- LaGdGa2Al6 in Amm2, #38: DFT-PBEsol formation energy per atom -0.39 eV per atom
- SnBi2Se2Te2 in R3m, #160: rVV10 formation energy per atom -0.30 eV per atom